DFT results

With rev-vdW-DF2, we obtain for solid Ga(dmap)2Cl (molecular crystal, space group P-1, Z = 2 in the primitive cell) a closest intermolecular Ga···C contact of 4.34 Å.